First-principles data

crystal; case; theory; remark; 31 component of the piezoelectric strain tensor d [pm/V]; 32 component of the piezoelectric strain tensor d [pm/V]; 15 component of the piezoelectric strain tensor d [pm/V]; 24 component of the piezoelectric strain tensor d [pm/V]
polar Pca2₁ HfO2 containing Na on 6.25% of cation sites together with compensating O-site vacancies on 4.69% of O sites; stress-free, one quasi-random Hf30Na2O61 cell, single domain, axis 1 the long one and 3 along the polarization as counted from fluorite; DFT (LDA); "not checked against measurements; the polar phase is strongly distorted"; 16.3; -8.2; 5.3; 15.2